First-principles data

PET-OMat-S (machine-learned potential) predicts that ordered In0.5Ga0.5P0.5Sb0.5 [P21/m] (with the lattice vectors of InAlPSb) has a lowest ω_opt(Γ) (< 0 if imaginary) of 20.10 cm^-1.
SevenNet-0 (machine-learned potential) predicts that SrScAgSe3 [Cmcm] has a V/N of 24.3 Å3/atom.
PET-MAD-S 1.6 (machine-learned potential) predicts that ordered Cs1.5Rb0.5AuAs0.5P0.5 [Pm] has a bulk modulus B0 of 18 GPa.
hybrid DFT (HSE06) predicts that InAl3As4 [Pmm2] has a calculated minimum direct band gap of 2.023 eV.
DFT-PBEsol predicts that Pt10InSn [C2/m] has a polycrystalline longitudinal sound velocity of 4.082 km s⁻¹, a shear sound speed (polycrystalline) of 1.709 km s⁻¹ and a Debye temperature (elastic) of 229.9 K.
DFT-PBEsol predicts that SrGaAlS4 [P4/nbm] has an enthalpy of formation of -1.34 eV/atom.
DD-r2SCANH predicts that YGaF6 [Fm-3m] has a calculated band-gap energy of 13.10 eV.
DFT-PBEsol predicts that ordered TaZr0.5Ti0.5N2 [Cmmm] (with the lattice vectors of Hf2ZrTiN4) has a calculated band-gap energy of 0.00 eV.